DFT results

formula  space group  system  theory  remark  result
O/Ta(100) (single adatom)  -  -  r2SCAN+rVV10  this method missed its lab check on barriers  hopping diffusion barrier in the easiest direction 0.405 eV
3C-SiC  F-43m, no. 216  Mn substituting for Si, 3C polytype, charge +1, spin 1, about Td symmetry, nucleus: C with 3 Si at 1.91 Å and 1 Mn at 1.92 Å, 1.92 Å from the atom with the most spin, mean of 4 alike  DD-PBE0 on HSE06 geometries  may be spin-contaminated  isotropic ¹³C hyperfine coupling a -21.8 MHz; axial ¹³C hyperfine coupling b (A∥ = a + 2b) -3.70 MHz; net spin on the atom (in its Voronoi cell) -0.109 electrons